DFT results

RPBE//r2SCAN+rVV10 predicts that the etch step (*O)2SiF2 + HF(g) → (*O)SiF3 + *OH (HF breaking the Si-O back bond, with a neighbouring group of the surface as the proton's relay; once the site has reacted with 1 HF) on amorphous SiO₂ with 1.4 × 10¹⁴ free OH groups/cm² (Si center, neighbors before reaction F (1.58 Å), F (1.58 Å), O (1.59 Å) and O (1.60 Å), scission of the 1.60 Å bond, 1.45 nm² cell) (remark: not checked against measurements; one patch of a glass that a learned potential made; one site of one small amorphous model; the surface is metastable, as it has a lower form) has a pre-reaction adsorption energy (negative = favorable) of 0.02 eV and a relative energy of the product at the best site found (separated reactants as zero) of -0.59 eV.